When InGa3N2As2 (P-4m2) is calculated with r2SCAN, the computed band gap is 0.00 eV.